Crystal; System; Method; Remark; Initial-state In 1s binding-energy shift (relative to its element's mean in the defect-free film) [eV]; Initial-state In 1s binding-energy shift (relative to the same atom without the defect) [eV]
InGaZnO4 in a low-density amorphous state at 5.24 g/cm³; "In atom (bonded to 4 O; to 5 O without the defect; 3.97 Å from the defect) at interstitial H (charge -1; as H on metal; nearest metals In at 1.7 Å, Ga at 2.7 Å, Zn at 3.0 Å, Zn at 3.3 Å and Ga at 3.5 Å)"; r2SCAN meta-GGA; "not checked against measurements; a learned potential made the glass; usually not the lowest form at this charge; without the cell's charged background, about 0.2 eV higher per unit of positive charge; with the core hole its sign may differ"; 0.05; 0.08